r2SCAN gives Pd4PtAg3 [Pm, monoclinic] an electronic density of states near the Fermi level (within about 0.4 eV) of 0.798 states/eV per atom and an enthalpy of mixing ΔH_mix from the Amm2 end members Pt5Ag3 and Pd5Ag3 of -3.780 meV per atom.
r2SCAN gives W2Ir3Co3 [Amm2, orthorhombic] an electronic density of states near the Fermi level (within about 0.4 eV) of 0.537 states/eV per atom, a spin polarisation in the vicinity of the Fermi level of 7.81 % and a largest atomic spin magnetic moment of 1.308 Bohr magnetons.
r2SCAN gives titanium-site tantalum (next to 12 Co and 4 Ti) in Ti3NbCo8 [Cm, monoclinic] (1/9 substitution) (remark: doubtful: the cells may differ in a second way, such as a distortion that only some of them made, so their differences needn't come from the stated change) an electronic density of states near the Fermi level (within about 0.4 eV) of 1.287 states/eV per atom.
LDA predicts that Au13In3 [P-6m2, hexagonal] (remark: doubtful) has an electronic density of states near the Fermi level (within about 0.4 eV) of 0.283 states/eV per atom.
HSE06 gives hafnium-site bismuth (site 3 of 3) in Hf5TiN6 [P-6m2, hexagonal] (1/20 substitution) an electronic density of states near the Fermi level (within about 0.4 eV) of 0.196 states/eV per atom.
r2SCAN-L gives Ba2Cu3O5 [Cmmm, orthorhombic] an electronic density of states near the Fermi level (within about 0.4 eV) of 0.280 states/eV per atom.
HSE06+D3(BJ) gives Sb substituting for Se (site 1 of 4) in TaW3S4Se4 [Cm] (12.5% Sb) an electronic density of states near the Fermi level (within about 0.4 eV) of 0.186 states/eV per atom.
HSE06 predicts that a neutral vacancy on the cobalt sublattice in HfTiIr2Co2Zn2 [P-4m2, tetragonal] (32-atom supercell) has an electronic density of states near the Fermi level (within about 0.4 eV) of 0.231 states/eV per atom.